Simulation summary

An aluminum substitutional on silicon adjacent to fluorine in an interstitial position (Al_Si–Fᵢ) in α-quartz silicon(IV) oxide (P3₂21) (net spin 0 μB at charge 0 and 1 μB at charge -1) was studied in DD-r²SCAN (remark: the same atoms are lower as another defect; a lower electronic state was found; such values missed their lab check), where its Eem^vert (e⁻ capture, initial q = 0) equals 1.27 eV and its vertical hole photoionization energy of the defect in charge state 0 equals 9.31 eV.